Simulation summary

The (10-10) surface of BaIr [P63/mmc] (11.3 Å film) was studied in GGA-PBEsol (remark: doubtful: the cells may differ in a second way, such as a distortion that only some of them made, so their differences needn't come from the stated change), where its work function Φ equals 2.93 eV.
A neutral Ca-on-Sr antisite in Ga2Ca2Sr [P4/mbm] (30-atom cell) was studied in HSE06 hybrid DFT, where its DOS near EF (about ±0.4 eV) equals 0.574 states/eV per atom.